DFT results

Task: estimate the PBEsol+DMFT result for Ca2MnNi4As3 (space group P-4m2) (remark: not the ground state).
Answer: largest persistent d-electron local moment in the paramagnet 3.656 μ_B and largest unscreened (instantaneous) d-shell local moment 3.776 μ_B

Task: estimate the PBEsol+DMFT result for La2Co7PtSi2 (space group C2/m).
Answer: largest persistent d-electron local moment in the paramagnet 0.514 μ_B, largest unscreened (instantaneous) d-shell local moment 1.507 μ_B and quasiparticle mass renormalisation 1.829